DFT results

crystal  symmetry  system  theory  result
La₃Au₃Bi₄  I-43d  Biᵢ defect, at the defect's most favorable μ limit  r²SCAN+rVV10 with HSE06 band edges  formation energy at the VBM for charge state +5 2.44 eV; formation energy at the VBM for charge state +4 2.05 eV; formation energy at the VBM for charge state +3 2.00 eV; formation energy at the VBM for charge state +2 2.29 eV; formation energy at the VBM for charge state +1 2.71 eV; formation energy at the VBM for charge state 0 3.46 eV
Ba₃S₄I₂(11-1) slab  C2/c  I-terminated, with S beneath, from the bulk band edges  r²SCAN+rVV10  ionisation energy 4.88 eV